{"compound": "Zn2CdMgO4", "space_group": "P3m1", "system": "(11-20) slab, 5.0-Å-thick slab", "method": "LDA", "IP [eV]": 5.67}
{"compound": "BiBaLi", "space_group": "P-6m2", "system": "(11-20) slab, 9.7-Å-thick slab", "method": "r2SCAN", "IP [eV]": 2.79}
{"compound": "AlCl3", "space_group": "C2/m", "system": "2D sheet, 1 monolayer", "method": "r2SCAN+rVV10", "IP [eV]": 8.28}
{"compound": "PtHfS2Se2", "space_group": "Pm", "system": "2D sheet, 1 monolayer", "method": "LDA", "remark": "doubtful", "IP [eV]": 5.51}
{"compound": "ZnHgMgTe3", "space_group": "P3m1", "system": "(11-20) slab, 4.5-Å-thick slab", "method": "HSE06@PBE", "IP [eV]": 5.91}
{"compound": "tetragonal HfO2", "system": "(100) slab, 3.6-Å-thick slab", "method": "PBEsol", "IP [eV]": 6.18}
{"compound": "MgO", "space_group": "Fm-3m", "system": "(110) slab, 14.9-Å-thick slab", "measured": "MgO (Fm-3m): ionisation energy 9.1 eV (UPS)", "method": "r2SCAN+D4", "IP [eV]": 4.83}
{"compound": "ordered GeSe0.5S0.5", "system": "2D sheet", "method": "PBEsol", "IP [eV]": 4.28}